According to GGA-PBEsol, a (110)-oriented surface of TaRuO$_4$ [No. 109] (t$_{film}$ = 4.8 Å) has a magnetic moment per atom of 0.12 Bohr magnetons per atom.
According to HSE06 hybrid DFT, a (11$\bar{2}$0)-oriented surface of ZrTiB$_4$ [No. 191] (t$_{film}$ = 9.3 Å) has a work function φ of 4.20 eV.
According to GGA-PBEsol, Sr$_4$SbBr$_5$ [No. 12] has a m$_e$* of 0.44 m₀.
According to GGA-PBEsol, a (100)-oriented surface of Mg$_3$ZnAl [No. 12] (t$_{film}$ = 10.4 Å) has a work function φ of 3.44 eV.
According to HSE06 hybrid DFT, Fe$_{12}$B$_5$Si [No. 71] has a DOS within ~0.4 eV of E$_F$ of 0.278 states/eV per atom, a spin polarization near the Fermi level of -21.53 % and a largest on-site spin moment of 2.933 Bohr magnetons.
According to r2SCAN+D3(BJ), a (100)-oriented surface of BaAgCuSb$_2$ [No. 129] (t$_{film}$ = 9.4 Å) has a work function φ of 3.92 eV.
According to HSE06 hybrid DFT, a neutral O monovacancy in a sheet of VOF$_3$ (calculated in a cell of 40 atoms) (remark: doubtful: two programs disagree under PBEsol) has a largest on-site spin moment of 1.512 Bohr magnetons.
According to r2SCAN meta-GGA, Si replacing In in Ba$_4$In$_2$O [No. 141] (site fraction 1/8) has a DOS within ~0.4 eV of E$_F$ of 0.356 states/eV per atom.
At the OFR2 level, Ca substituting for Y in Mg3Y3PdGa2 [P31m] (1 in 9) shows a DOS within ~0.4 eV of E$_F$ of 0.737 states/eV per atom.
According to HLE17, Rb$_3$CrH$_6$ [No. 225] has a m$_e$* of 0.84 m₀.
At the r2SCAN meta-GGA level, a (11$\bar{2}$0)-oriented surface of LaTlSeTe [No. 160] (t$_{film}$ = 6.7 Å) shows an IP of 4.36 eV.
At the WC level, La$_4$RuIr [No. 65] (remark: doubtful: it includes the strain energy of another functional's geometry) shows an E$_f$ of -0.35 eV atom⁻¹.